Calculated properties

Calculations on interstitial H in amorphous Ga-Zn oxide (Ga:Zn = 1:5) (150-atom sample no. 1) with HSE06 + transition-state theory with r²SCAN prefactors (remark: a learned potential made the glass; the activation energy is too high, to judge by measurements) yield a log10 of the diffusivity's Arrhenius prefactor in cm²/s (charge +1, 100 to 400 °C) of -0.4.
With DD-PBE0 + transition-state theory with r²SCAN prefactors, we obtain for interstitial H in amorphous InGaZnO4 of low density (5.53 g/cm³) (168-atom sample no. 8) (remark: a learned potential made the glass; the activation energy is too high, to judge by measurements) a log10 of the diffusivity's Arrhenius prefactor in cm²/s (charge +1, 100 to 400 °C) of -1.2.
Calculations on an O vacancy in amorphous In-Ga oxide (In:Ga = 1:2) (180-atom sample no. 7) with HISS + transition-state theory with r²SCAN prefactors (remark: a learned potential made the glass; not checked against measurements) yield a log10 of the diffusivity's Arrhenius prefactor in cm²/s (charge +2, 100 to 400 °C) of 0.0.
With r²SCAN + transition-state theory, we obtain for O-site vacancy in amorphous quaternary In–Ga–Zn–O, In:Ga:Zn = 1:4:1 (174-atom model no. 6) (remark: a learned potential made the glass; not checked against measurements; corrected for the glass's own relaxation) a log10 of the diffusivity's Arrhenius prefactor in cm²/s (charge +2, 100 to 400 °C) of -1.6.
Calculations on oxygen vacancy point defect in non-crystalline In2O3 (180-atom model no. 6) with HISS + transition-state theory with r²SCAN prefactors (remark: a learned potential made the glass; not checked against measurements; corrected for the glass's own relaxation) yield a log10 of the diffusivity's Arrhenius prefactor in cm²/s (charge +2, 100 to 400 °C) of -1.0.
Calculations on hydrogen interstitial in a-Ga2O3 (180-atom model no. 6) with DD-PBE0 + transition-state theory with r²SCAN prefactors (remark: a learned potential made the glass; the activation energy is too high, to judge by measurements) yield a log10 of the diffusivity's Arrhenius prefactor in cm²/s (charge +1, 100 to 400 °C) of -1.3.
With HSE06 (relaxed in HSE06) + transition-state theory with r²SCAN prefactors, we obtain for interstitial H in amorphous In-Ga-Zn oxide (In:Ga:Zn = 2:1:1) (171-atom sample no. 8) (remark: a learned potential made the glass; the activation energy is too high, to judge by measurements) a log10 of the diffusivity's Arrhenius prefactor in cm²/s (charge +1, 100 to 400 °C) of -2.2.
With HSE06 (relaxed in HSE06) + transition-state theory with r²SCAN prefactors, we obtain for H_i defect in amorphous In-Ga-Zn oxide, cation ratio In:Ga:Zn = 1:3:6 (154-atom model no. 3) (remark: a learned potential made the glass; the activation energy is too high, to judge by measurements) a log10 of the diffusivity's Arrhenius prefactor in cm²/s (charge +1, 100 to 400 °C) of -1.8.
Calculations on H_i defect in amorphous In-Ga-Zn oxide, cation ratio In:Ga:Zn = 4:1:1 (174-atom model no. 3) with HISS + transition-state theory with r²SCAN prefactors (remark: a learned potential made the glass; the activation energy is too high, to judge by measurements) yield a log10 of the diffusivity's Arrhenius prefactor in cm²/s (charge +1, 100 to 400 °C) of -2.2.